First-principles data

## Si0.5Ge0.5(100)-(2×1), with one H on each dimer atom, after adsorbing 2.4 HF per nm², removal of one surface atom as GeH2(g), 1.23 nm² cell
rev-vdW-DF2//r2SCAN+rVV10 results
remark: not checked against measurements; a rebuilt layer, which a real surface needn't reach; an upper bound; one random arrangement of the alloy
removal energy (at the easiest site found, with any ligands taken from the surface): 2.74 eV

## Ru(C2H5)Cl3/Ru(0001) adsorption system
rev-vdW-DF2 results
remark: this method missed its lab check
formation energy (against Ru(s), CH4(g), HCl(g) and H2(g)): -2.06 eV